Calculated properties

rev-vdW-DF2 predicts that solid Co(C15H27Si)(C6H10) (C15H27Si has SMILES Cc1c(C)c([Si](C)(C)C(C)(C)C)[c-](C)c1C, C6H10 has SMILES C=C(C)C(=C)C) (hypothetical P1̄ molecular crystal with 2 formula units in the primitive cell, packing taken from the Rh analog) has a mean Co–C bond distance of 2.031 Å, a smallest intermolecular C–H separation of 2.73 Å, a closest intermolecular H···H contact of 2.17 Å and a closest intermolecular C···C contact of 3.64 Å.
rev-vdW-DF2 gives solid Co(C8H8)(C5H5) (C8H8 has SMILES C1=CC=CC=CC=C1) (molecular crystal, space group P21/c, 4 formula units per primitive cell) a mean Co–C bond distance of 2.049 Å, a smallest intermolecular C–H separation of 2.59 Å, a closest intermolecular H···H contact of 2.14 Å, a closest intermolecular C···C contact of 3.46 Å and a smallest intermolecular Co–C separation of 4.18 Å.
rev-vdW-DF2 predicts that solid Co2Sn2(Me)6(C2)(CO)6 (C2 has SMILES [C-]#[C-]) (molecular crystal, space group P-1, 2 formula units per primitive cell) has a mean Co–C bond distance of 1.869 Å, a mean Sn–C bond distance of 2.161 Å, a mean bridged Co-Co distance of 2.488 Å, a smallest intermolecular O–H separation of 2.50 Å, a smallest intermolecular C–H separation of 2.85 Å and a smallest intermolecular O–C separation of 3.28 Å.